DFT results

According to r2SCAN+U+rVV10, Cu2CoBr4 [I-42m] has a C11 of 38.0 GPa, a C12 of 23.8 GPa, a C13 of 25.7 GPa, a C33 of 37.3 GPa, a C44 of 17.9 GPa and a C66 of 15.7 GPa.

According to r2SCAN + spin-orbit coupling, BaSn2Te3 [C2/c, no. 15] has a hole-band spin splitting of 0.00 meV, a valence-band spin-splitting strength αv of 0.00 eV Å, an energy separation of the spin-split conduction bands of 0.00 meV and a conduction-band spin-splitting coefficient α of 0.00 eV Å.